compound & case & functional & remark & segregation energy from substitutional solution in bulk iridium (negative when the solute is bound) [eV] \\
\hline
Ru-doped Ir Σ5 (310)[001] symmetric tilt grain boundary (fcc) & most compressed Ir substitutional site, solute coverage 1/0.94 nm⁻² & r2SCAN meta-GGA & this method missed its lab check & -0.07 \\